Relaxed structures from a DFT study of an ordered monolayer of the aminosilane C12H29NSi (O-H* + R-SiMe2(NMe2) → O-SiMe2R* + HNMe2, R = octyl) on Si(111), with one OH on each top Si atom

They can include metastable forms, forms that only their symmetry keeps from distorting, and reference structures, such as a clean host or a free molecule. Many lattices were held, and may come from another functional. Learned potentials proposed many of the starting structures, and made any amorphous part.

A slab (14 H, 7 O and 42 Si atoms), relaxed in rev-vdW-DF2 with the first 21 atoms held:
63
Lattice="-9.6092 9.9862 0 -5.7655 -3.3287 0 0 0 42" pbc="T T F"
H -3.844 -2.219 1
H -9.609 1.11 1
H -5.766 1.11 1
H -1.922 1.11 1
H -11.531 4.439 1
H -7.688 4.439 1
H -9.609 7.768 1
Si -3.844 -2.219 2.495
Si -9.609 1.11 2.495
Si -5.766 1.11 2.495
Si -1.922 1.11 2.495
Si -11.531 4.438 2.495
Si -7.687 4.438 2.495
Si -9.609 7.767 2.495
Si -7.687 0 3.28
Si -3.844 0 3.28
Si 0 0 3.28
Si -9.609 3.329 3.28
Si -5.766 3.329 3.28
Si -11.531 6.657 3.28
Si -7.687 6.657 3.28
Si -5.761 -3.327 5.635
Si -7.684 0 5.636
Si -3.84 0.003 5.636
Si -9.606 3.33 5.636
Si -5.76 3.33 5.637
Si -11.526 6.658 5.635
Si -7.683 6.658 5.636
Si -5.763 -1.107 6.429
Si -1.92 -1.107 6.425
Si -7.685 2.222 6.425
Si -3.842 2.222 6.436
Si -13.451 5.55 6.426
Si -9.607 5.55 6.431
Si -5.764 5.55 6.431
Si -5.76 -1.14 8.79
Si -7.683 2.189 8.785
Si -3.84 2.191 8.802
Si -13.45 5.518 8.787
Si -9.606 5.519 8.793
Si -5.763 5.519 8.794
Si -11.527 8.847 8.785
Si -9.606 1.08 9.574
Si -5.767 1.074 9.572
Si -1.917 1.073 9.572
Si -11.532 4.405 9.572
Si -7.686 4.401 9.57
Si -13.448 7.732 9.567
Si -9.609 7.735 9.57
O -5.778 0.937 11.255
O -1.902 0.933 11.255
O -9.601 0.968 11.258
O -11.535 4.283 11.256
O -7.688 4.259 11.253
O -13.437 7.598 11.251
O -9.61 7.616 11.254
H -3.796 -1.545 11.742
H -9.582 1.819 11.738
H -5.8 1.78 11.749
H -1.867 1.775 11.749
H -11.563 5.132 11.74
H -7.693 5.1 11.749
H -9.618 8.465 11.736
